First-principles data

Quantum ESPRESSO (PBE) predicts that 10 µm of 3C-SiC, doped to 2e15 cm⁻³ (remark: an upper limit) has a log10 of the tunneling current density at breakdown of -20 A/cm².
VASP (mBJ) gives a 1-µm-thick Ga₄AsP₃ layer doped at 1 × 10¹⁵ cm⁻³ (remark: an upper limit) a log10 of the tunneling current density at breakdown of -20 A/cm².
VASP (PBE) predicts that a 1-µm-thick AlP layer doped at 1 × 10¹⁵ cm⁻³ (remark: an upper limit) has a log10 of the tunneling current density at breakdown of -20 A/cm².
VASP (mBJ) predicts that 2H-BP (thickness 10 µm, doping 2e15 cm⁻³) (remark: an upper limit) has a log10 of the tunneling current density at breakdown of -20 A/cm².